Calculated properties

Ti<sub>2</sub>Zr<sub>2</sub>SiGe (Amm2, orthorhombic) (1 + 1 superlattice) was studied in PBEsol, where its mean nearest-neighbour (NN) distance of silicon for a coordination number of 9 equals 2.732 Å.